Calculated properties

DFT (r2SCAN) run on RhSi (Pnma), interstitial I, most stable site, I takes a site of Si and pushes that atom out, I next to 6 Rh and 4 Si, host Si displaced off the lattice sites, I taken from HI with release of H2 (remark: not checked against measurements; the lowest interstitial has a host atom off its site, which may take a high barrier to reach; the small cell strains the interstitial, raising its energy) finished: solution energy without ZPE correction = 6.04 eV, ZPE-corrected solution energy = 6.06 eV
TASK on r2SCAN geometries run on β-Ga2O3 (C2/m) with Pb on 1.67% of the Ga sites (6.3×10²⁰ cm⁻³), periodic array of neutral dopants, site beside 6 O, at the undoped r2SCAN lattice, site symmetry m, no spin-orbit coupling (remark: not checked against measurements; another form is close in energy, and other methods may prefer it; one dopant per cell can't show mixed charge states) finished: host-band free-carrier count per dopant = 0.00
DFT (PBEsol) run on α-cristobalite SiO2(101) surface with 4.9 single silanol groups per nm², band of the wag of CH2 bonded to C and Zn (mixed with the rock of CH3 bonded to C; one mode per cell) at the reacting site after the step Hf-O-H* + ZnEt2 → Hf-O-ZnEt* + C2H6 (earlier: HfCl4 binds at O-H and loses Cl as HCl, then H2O replaces the grafted group's Cl with OH, releasing HCl (three times)), computational cell 1.6 nm² in area (remark: such values missed their lab check in r2SCAN+rVV10; another conformer than in r2SCAN+rVV10; the product may have lower forms) finished: harmonic vibrational frequency = 1158 cm-1
ωB97M-V/SMD//B3LYP-D4 run on the aqueous oxidation of the Si-Ge bond of Si(GeH3)(OH)2-GeH3 (a cluster model of SiGe) by H2SO5, 3 further explicit waters, etchant at 1 mol/L, its parts already together, multistep oxidation (remark: this method missed its lab check; ωB97M-V's barriers for Ge and SiGe are far above those from measured etch rates) finished: free energy of activation ΔG_act (25 °C, max. rise from reactants or any prior minimum) = 78.9 kJ mol⁻¹, log10 of the Eyring rate constant per bond (s⁻¹) at 25 °C and 1 M preassociated etchant = -1.0
r2SCAN+rVV10//rev-vdW-DF2 run on Si2H6 adsorbed on Si-terminated TaSi2(10-12) precovered with 3.9 N(CH3)2 per nm², 1.53 nm² cell (remark: the same calculation in rev-vdW-DF2 missed its lab check on clean surfaces; an adsorbed state may be short-lived) finished: energy of adsorption (negative = exothermic) = -0.34 eV
DFT (PBEsol) run on otherwise Cl-passivated Si(001)-(2×1) surface, band of the Se-H stretch of weakly hydrogen-bonded SeH bonded to Si (one mode per cell) at the reacting site after the step H2Se(g) → SeH* + H* (at the two atoms of one dimer (bare Si and bare Si)), computational cell 2.4 nm² in area (remark: not checked against measurements; the product may have lower forms) finished: infrared intensity per cell for polarization perpendicular to the surface = 0.0 km/mol
PBEsol ΔSCF on r2SCAN+rVV10 geometries run on surface-fluorinated (-111)-oriented monoclinic HfO2 (fluorine areal density 18.3 nm⁻²), Si atom (bonded to 4 F) of intact adsorbed SiF4, surface concentration Γ = 0.76 nm⁻² (remark: not checked against measurements; the surface is metastable, as it has a lower form) finished: Si 2p3/2 binding energy shift relative to Si bonded to 4 F in gas-phase SiF4 = -0.37 eV
DFT (r2SCAN) run on amorphous Ga2O3 containing an Cl_i defect, charge -1, as a chloride ion, with Cl bonded to Ga at 2.33 Å (remark: a learned potential made the glass) finished: maximum harmonic wavenumber ν̃_max of the defect atoms, host held fixed = 267 cm-1, QTAIM charge of that Cl atom = -0.69 e
TASK on r2SCAN geometries run on anatase TiO2 (I41/amd) with Ta on 1.56% of the Ti sites (4.6×10²⁰ cm⁻³), periodic array of neutral dopants, at the undoped r2SCAN lattice, no spin-orbit coupling (remark: not checked against measurements) finished: v_doped/v_undoped (band velocity at the Fermi surface, supercell folding corrected) = 1, spectral weight retained by the unfolded band at EF = 99 %, site-projected band weight on Ta (Fermi surface) = 0.4 %, pre-doping band weight on the replaced atom at EF = 1.5 %
HSE06-D3(BJ)//r2SCAN+rVV10 run on clean AlAs(001)-c(4×4)β, reaction HCl(g) → Cl* + H* (dissociative adsorption) at the two atoms of one dimer (bare As and bare As), centre dimer within its dimer block, A = 1.28 nm² (remark: r2SCAN+rVV10 missed its lab check on barriers) finished: activation energy from the adsorbed state = 0.97 eV, E(TS) − E(separated reactants) = 0.73 eV, Ea (reverse) = 0.20 eV, overall kinetic barrier (largest E_later − E_earlier over all pairs of states) = 0.97 eV
RPBE//rev-vdW-DF2 run on reaction Ru(tmm)(CO)3* → Ru(CO)3* + tmm* on Ru(10-15) precovered with 8.9 CO per nm², 1.69 nm² cell, tmm: trimethylenemethane (remark: the saddle has no imaginary mode on a rigid slab; the clean surface's value is doubtful) finished: difference in gas-referenced transition-state energy between the covered and clean surfaces (covered − clean) = 4.07 eV
RPBE run on individual S atom on the (100) surface of Cu (remark: the same calculation in r2SCAN+rVV10 missed its lab check on barriers) finished: hopping diffusion barrier E_hop along the lowest-barrier direction = 0.830 eV
HSE06 on r2SCAN+rVV10 geometries run on ZrO2 in the antipolar Pbca structure, dual-substituted on the cation sublattice with 6.25% Sc and 3.12% W, fully relaxed, single Zr29Sc2WO64 SQS (remark: not checked against measurements) finished: HOMO offset relative to the polar orthorhombic Pca2_1 phase, with levels aligned at the anions = -0.13 eV, anion-aligned conduction band edge, with the polar Pca21 phase's conduction band edge as zero = -0.10 eV
r2SCAN on r2SCAN+rVV10 geometries run on bare Ge(100), with buckled dimers (p(2×2)), Si atom (in Cl2Si; bonded to 2 Cl, and to 2 Ge of the surface) of the adsorbed product of the step SiCl3* → SiCl2* + Cl* (earlier: Si2Cl6 dissociates at its bond to SiCl3; SiCl3 = trichlorosilyl), coverage 0.78 per nm² (remark: the product may have lower forms) finished: Bader charge on Si in the ground state = 1.54 e, q_Bader(Si) with the core hole (hole charge included) = 0.87 e, gain in QTAIM electron population of the adsorbate due to the core hole (exaggerates the charge transfer) = 0.97
r2SCAN with HSE06 band edges run on WO3 (P21/c), Pt incorporated on the W sublattice (remark: spin-orbit coupling matters here, and is left out; a charge may not be stable; less sure for a partly filled d or f shell; the host's gap is unsure) finished: (+/0) charge transition level above the VBM = 1.03 eV, (+/0) charge transition level below the CBM = 2.08 eV
hybrid DFT (HSE06) run on hexagonal La2O3, Al incorporated on the La sublattice neighboring Y incorporated on the La sublattice, charge +1, spin 1/2, about C1 symmetry, nucleus: Al with 4 O at 1.80 to 1.81 Å, part of the defect, 3.58 Å from the atom with the most spin (remark: a lower, rearranged state exists; the isotropic part lacks core polarization) finished: a_iso(²⁷Al) = -0.51 MHz, ²⁷Al anisotropic hyperfine constant b (A∥ = a + 2b) = 0.38 MHz
transition-state theory on r2SCAN+rVV10 run on β-Si3N4(0001) with 6.0 NH2 and 6.0 NH per nm², reaction N-Si(NCO)3* + NH3 → N-Si(NCO)2(NH2)* + HNCO (co-reactant's ligand exchange; following N-H* + Si(NCO)4 → N-Si(NCO)3* + HNCO; the grafted Si is bonded to one NH of the surface), 1.50 nm² cell (remark: this method missed its lab check on barriers; a higher saddle may lie on the way; the products lie above the transition state) finished: log10(r/s⁻¹) per free site from the gas at 1 Torr and 100 °C = -1.1, log10(r/s⁻¹) per free site from the gas at 1 Torr and 200 °C = -0.6, log10(r/s⁻¹) per free site from the gas at 1 Torr and 300 °C = -0.4, log10(r/s⁻¹) per free site from the gas at 1 Torr and 400 °C = -0.2, base-10 logarithm of the forward reaction rate constant (s⁻¹) from the adsorbed complex at 100 °C = 4.8, base-10 logarithm of the forward reaction rate constant (s⁻¹) from the adsorbed complex at 200 °C = 6.2
DFT (PBEsol) run on (Zn, La) co-substituted perovskite CaTiO3 (1 Zn on Ti sites and 2 La on Ca sites per 8 formula units), most favorable arrangement found, cell and ions relaxed, space group P1, pseudo-cubic axes with a ≤ b ≤ c, monodomain fixed-strain response at 0 K (remark: the same calculation in r2SCAN+rVV10 missed its lab check; the perovskite cell's tilts and polarity may come from its cation order; the cell is polar, so this may be a frozen ferroelectric's response; r2SCAN+rVV10 overestimates undoped CaTiO3's permittivity) finished: differential permittivity along a averaged over fields from −1 to +1 MV/cm = 137, electric-field-induced polarisation at 1 MV/cm along the stiffer of the ±a directions = 11.94 μC/cm2, energy-storage density W at E = 1 MV/cm (E ∥ a, stiffer sense) = 5.00 J/cm³, ΔPa at E = 1 MV/cm (softer polarity) = 12.07 μC/cm2, energy storage density at 1 MV/cm along the a axis, in the softer sense = 4.94 J/cm³
r2SCAN+rVV10 run on borophosphosilicate glass (Si28B6P4O75, B:P:Si = 3:2:14), reaction B-O + HBr → B-Br + H-O of one molecule with one B-O bond, in the product formed at one bond taken as typical, 1.35 Å long, attacked B 3-fold coordinated by O, leaving O attached to 1 B and 1 Si at 142° from the bond (remark: the glass is a bond-switching model) finished: interatomic distance from the attacked B center to the leaving-group O = 2.68 Å, distance of the molecule's bromine atom from the attacked boron atom = 1.92 Å, distance of the transferred hydrogen atom from the molecule's bromine atom = 3.85 Å, distance d(O–H) between the leaving and transferred atoms = 0.97 Å
DD-PBE0 on HSE06 geometries run on m-ZrO2, La incorporated on the Zr sublattice neighboring Nb incorporated on the Zr sublattice, charge +1, spin 1/2, about C1 symmetry, nucleus: Zr with 7 O at 2.03 to 2.32 Å, 2.23 Å from the atom with the most spin (remark: a lower, rearranged state exists; the isotropic part is numerically unsure by about 3 MHz; the isotropic part lacks core polarization) finished: isotropic ⁹¹Zr HFCC = -4.88 MHz
DFT (r2SCAN) run on additional O atom in a-Ru80P20, in one cell, at the highest saddle of the easiest endless path, with nearby atoms Ru 1.95, Ru 2.00, Ru 2.03, Ru 2.06 Å away (remark: a learned potential made the glass) finished: imaginary vibrational wavenumber of the oxygen atom in a frozen host matrix, lowest of three modes = 144 cm-1, frequency of the second-lowest of the three oxygen vibrational modes with the host held fixed = 419 cm-1, vibration frequency of the stiffest of the three oxygen modes in a static host = 601 cm-1
HSE06 ΔSCF on r2SCAN+rVV10 geometries run on amorphous Al2O3 with 7.2 OH groups/nm², surface O atom (bonded to H and Al, and to Hf of the adsorbate; level with the adsorbate-free surface's top heavy atom) beside intact adsorbed Hf(OtBu)4, surface concentration Γ = 0.45 nm⁻² (remark: its lab check passed, but had no case like this; one small patch, and a learned potential made the glass; the surface is metastable, as it has a lower form; partly dissociated, with a bond stretched by over 18%; a bond of the surface opens) finished: binding energy Eb of the oxygen 1s level with respect to the vacuum level of the surface without adsorbates (calibrated to one measured line) = 537.13 eV, O 1s relative binding energy (substrate line set to zero) = 1.14 eV
PBE0-D3(BJ) on r2SCAN+rVV10 geometries run on amorphous TiSi2O6, reaction Ti-O + NH3 → Ti-NH2 + H-O of one molecule with one Ti-O bond, at one 1.82 Å bond picked for a low transition state, with the attacked Ti bonded to 6 O, and the leaving O to 1 Si and 1 Ti at an angle of 140° to the bond (remark: not checked against measurements; a learned potential made the glass; other bonds change too; the search is unsure in glasses with a metal) finished: energy of the pre-reaction complex relative to the gas-phase molecule and the bare glass = -1.04 eV
HSE06 on r2SCAN+rVV10 geometries run on γ-InSe (R3m) doped with Br on 3.12% of the Se sites (5.3×10²⁰ cm⁻³), bulk layered crystal, neutral dopants (q = 0) in a periodic array, site coordinated by 3 In in the higher-z half of its layer, cell vectors fixed at the undoped r2SCAN+rVV10 lattice, site symmetry 3m, no spin-orbit interaction (remark: this method missed its lab check; another form is close in energy, and other methods may prefer it) finished: computed host band gap change from the same number of free electrons alone (jellium countercharge, no dopant atoms) = -0.030 eV